Computed values

formula & space group & case & measured & functional & result \\
\hline
CaLaPdZn2 & #44 & +2.4% biaxial strain parallel to (100) & - & HSEsol & density of states within about 0.2 eV of the Fermi level 0.597 states/eV per atom; energy relative to the unstrained cell 7.396 meV/atom; mean in-plane stress, positive in tension 2.054 GPa \\
Ti6GaN & R-3 & - & - & vdW-DF3-opt1 & density of states within about 0.2 eV of the Fermi level 1.007 states/eV per atom \\
ZnTe & F-43m & -1.5% biaxial strain in the (001) plane & unstrained ZnTe (F-43m): density = 5.7 g/cm³ (300 K) & r2SCAN & density 5.690 g/cm³; mean distance to the nearest neighbour 2.635 Å; shortest distance from Zn to its first shell of neighbours 2.635 Å; longest distance from Zn to its first shell of neighbours 2.635 Å; strain normal to the (001) plane 1.610 % \\
AgCdHgGaTe4 & #82 & - & - & PET-OMAD-S (machine-learned potential) & shear modulus (Hill average) 15.33 GPa; Young's modulus (Hill average) 41.19 GPa; highest zone-centre vibration of the computed cell 193.3 cm⁻¹; energy of mixing from AgCd2GaTe4 and AgHg2GaTe4 in the I-42m structure 0.805 meV/atom; Poisson's ratio (Hill average) 0.343; longitudinal speed of sound in a polycrystal 3.154 km/s \\